We ran optB88-vdW//rev-vdW-DF2 on Al(C2H5)Cl2/γ-TiAl(110) (Al-terminated) (remark: the same calculation in rev-vdW-DF2 missed its lab check) and found that its binding energy to the surface (negative if bound) is -1.81 eV and its formation energy relative to Al(s), CH4(g), HCl(g) and H2(g) is -2.82 eV. We ran r²SCAN+rVV10//rev-vdW-DF2 on Mo(PF3)6 adsorbed on Si-terminated hexagonal MoSi2(10-11) (remark: the same calculation in rev-vdW-DF2 missed its lab check) and found that its binding energy to the surface (negative if bound) is -0.62 eV and its formation energy relative to Mo(s), HF(g), PH3(g) and H2(g) is -13.36 eV.